First-principles data

crystal; symmetry; system; functional; remark; net reaction energy per atom removed [eV]
fivefold-coordinated site on GaF3(01-12); -; reaction Ga* + 3 F* + en(g) → Ga vacancy + GaF3(en)(g) (en = ethylenediamine) at a top Ga atom (originally bonded to 5 F), 2.01 nm² cell; rev-vdW-DF2//r2SCAN+rVV10; not checked against measurements; 1.83
SnF4(001) surface; -; reaction Sn* + 4 F* + 4 CH3COOH(g) → Sn vacancy + Sn(CH3COO)4(g) + 4 HF(g) at a top Sn atom (originally bonded to 6 F), 1.65 nm² cell; ωB97M-V//r2SCAN+rVV10; r2SCAN+rVV10 missed its lab check on which materials etch; 3.70
β-ZrF4(100) with one extra ZrF4 unit; -; reaction Zr* + 4 F* + NMe3(g) → ZrF4(NMe3)(g) at the added Zr atom (originally bonded to 6 F), 1.54 nm² cell; rev-vdW-DF2//r2SCAN+rVV10; not checked against measurements; 0.28
fluorinated monoclinic ZrO2(-111), with 18.0 F per nm²; -; "reaction Zr* + 4 F* + 4 CF3COOH(g) → Zr vacancy + Zr(CF3COO)4(g) + 4 HF(g) at a top Zr atom (originally bonded to 6 F; already out on the surface, 6.4 Å from its lattice site), in a rebuilt form of the surface, 1.33 nm² cell"; ωB97M-V//r2SCAN+rVV10; "r2SCAN+rVV10 missed its lab check on which materials etch; the surface has many rebuilt forms, and lower ones may exist; the surface is metastable, as it has a lower form"; 3.25
six-coordinate site of α-AlF3(01-12); -; reaction Al* + 3 F* + 3 HNMe2(g) → Al vacancy + Al(NMe2)3(g) + 3 HF(g) at a top Al atom (originally bonded to 6 F), 1.92 nm² cell; rev-vdW-DF2//r2SCAN+rVV10; r2SCAN+rVV10 missed its lab check on which materials etch; 7.83
pristine hexagonal La2O3(0001); -; reaction La* + 3 HCl(g) + pyridine(g) → La vacancy holding 3 H + LaCl3(py)(g) (py = pyridine) at a top La atom (originally bonded to 6 O), 1.20 nm² cell; r2SCAN+rVV10; not checked against measurements; -2.39
solid PbF2; Fm-3m; etch reaction PbF2(s) + 2 HI(g) → PbI2(g) + 2 HF(g); HSE06-D3(BJ)//r2SCAN+rVV10; only r2SCAN+rVV10 has a lab check's verdict; 0.78
ZnF2(110) surface; -; reaction Zn* + 2 F* + Hacnac(g) → Zn vacancy + ZnF(acnac)(g) + HF(g) (acnac = 4-iminopent-2-en-2-olate) at a top Zn atom (originally bonded to 5 F), 1.65 nm² cell; RPBE//r2SCAN+rVV10; r2SCAN+rVV10 missed its lab check on which materials etch; 1.51